DFT results

CaHg2 (P6/mmm) was studied in r²SCAN, where its bare Drude plasma energy equals 5.24 eV, its unscreened plasma energy (minimum over polarisation directions) equals 4.79 eV, its ħω of the lowest plasmon equals 2.24 eV, its extent of the optically clear region above the plasmon energy equals 0.00 eV, its Q_LSP (−ε′/ε″) at 633 nm equals 0.81 and its solar absorptance of an opaque sample equals 33 %.

Within r²SCAN, MgSc6Zr (P4/mmm) is found to have a dNN(Sc–Sc) of 3.22 Å, a shortest Sc–Zr distance of 3.22 Å and a shortest Sc–Mg distance of 3.28 Å.